InAl3P2As2 (P3m1, no. 156), Te substituting for P (next to 1 Al and 3 In), substitution level 1/18; LDA (remark: doubtful: it includes the strain energy of another functional's geometry); substitution energy 1.31 eV
Pd3Ni (I4/mmm), Mn substituting for Ni, 1 in 8; PBEsol; substitution energy -0.83 eV
Y3PtGa3 (P-1, no. 2), Ge substituting for Ga (next to 1 Ga and 3 Pt), substitution level 1/12; r2SCAN+SOC (remark: doubtful: it includes the strain energy of another functional's geometry); substitution energy -0.21 eV
TiSnSe4 (P-3m1), Sb substituting for Sn, 1 in 6; PET-MAD-S 1.6+D3(BJ) (machine-learned potential); substitution energy 0.77 eV
Cs2Tl3Br5 (C2/m), In substituting for Tl (6-fold site), 1 in 9; HSE06 (remark: doubtful: it includes the strain energy of another functional's geometry); substitution energy 0.50 eV
Mg4Ag3In (P4/mmm, no. 123), Tl substituting for In, substitution level 1/4; HSE06; substitution energy 0.17 eV
TaTe4 (C2/c), Ag substituting for Ta, 1 in 6; vdW-DF3-opt2 (remark: doubtful: it includes the strain energy of another functional's geometry); substitution energy 2.73 eV
3R-AgAlO2, P substituting for O, substitution level 1/26; HSE06 (remark: doubtful: it includes the strain energy of another functional's geometry); substitution energy 6.84 eV
Mo3VSe3Te5 (P3m1, no. 156), Al substituting for Mo (site 2 of 3), substitution level 1/9; rVV10; substitution energy 1.81 eV
BiTaO4 (P-1), Pt substituting for Bi (site 2 of 2), 1 in 4; LDA (remark: doubtful: it includes the strain energy of another functional's geometry); substitution energy 4.25 eV
PdSe2 (Pa-3), Sb substituting for Pd, 1 in 8; PET-OMAD-S (machine-learned potential); substitution energy 1.20 eV
Pt3Al (P4/mbm, no. 127), Hf substituting for Al, substitution level 1/8; HSE06; substitution energy -1.37 eV
AgGa6Sn (P4/mmm, no. 123), Au substituting for Ag, substitution level 1/4; PBEsol; substitution energy -0.31 eV
LaBiAl2O6 (R3, no. 146), Pb substituting for Bi, substitution level 1/4; r2SCAN+rVV10; substitution energy 1.20 eV
TaSn2S3Se3 (P3m1, no. 156), As substituting for Se (site 1 of 3), substitution level 1/12; rVV10; substitution energy 1.29 eV
Na2PtS2 (Cmc21, no. 36), Cl substituting for S (7-fold site), substitution level 1/12; PBEsol; substitution energy 0.72 eV
spinel MgV2O4 (Fd-3m), Ru substituting for Mg, 1 in 4; optB88-vdW (remark: not the ground state; doubtful: it includes the strain energy of another functional's geometry); substitution energy 6.75 eV
Cr2Co (I4/mmm, no. 139), Rh substituting for Co, substitution level 1/9; PBEsol; substitution energy 0.25 eV
BeZn3Se4 (I-42m), Ga substituting for Be, 1 in 4; r2SCAN; substitution energy 1.92 eV
B6P5As (Cm, no. 8), S substituting for P (site 2 of 5), substitution level 1/10; r2SCAN; substitution energy 1.91 eV
Hf3S5Te (P3m1, no. 156), As substituting for S (site 3 of 5), substitution level 1/20; r2SCAN+D3(BJ); substitution energy 2.78 eV
Rh3CuGa4 (C2/m, no. 12), Ir substituting for Rh (12-fold site), substitution level 1/12; HSE06; substitution energy 0.57 eV
Ag2W2O7 (P-1, no. 2), Mo substituting for W (5-fold site), substitution level 1/8; HSE06; substitution energy 0.86 eV
BaMgPdAl (R3m), Ga substituting for Al, 1 in 8; MS-PBEl (remark: doubtful: it includes the strain energy of another functional's geometry); substitution energy -0.30 eV
SrAuSi (P-6m2, no. 187), Ga substituting for Si, substitution level 1/8; HSE06 (remark: doubtful: it includes the strain energy of another functional's geometry); substitution energy -0.01 eV
Ga4NPAs2 (Amm2, no. 38), Te substituting for As, substitution level 1/8; LDA (remark: doubtful: it includes the strain energy of another functional's geometry); substitution energy 0.25 eV
BaAg2SnS2Se2 (C2, no. 5), P substituting for Se, substitution level 1/8; PBEsol; substitution energy 1.31 eV
WAlC2 (P3m1, no. 156), B substituting for C (next to 1 Al and 3 W), substitution level 1/18; r2SCAN; substitution energy 0.54 eV
Al6Ge5 (R-3c), Sb substituting for Ge (6-fold site), 1 in 30; r2SCAN+SOC (remark: doubtful: it includes the strain energy of another functional's geometry); substitution energy 0.71 eV
Zr5P2S4 (R-3m, no. 166), Se substituting for P, substitution level 1/6; r2SCAN+D3(BJ); substitution energy 0.43 eV
Zr3SnN (Cmcm, no. 63), Ge substituting for Sn, substitution level 1/6; PBEsol; substitution energy -0.45 eV
Nb2Fe (I4/mcm, no. 140), Co substituting for Fe, substitution level 1/8; MS-PBEl (remark: doubtful: it includes the strain energy of another functional's geometry); substitution energy -0.48 eV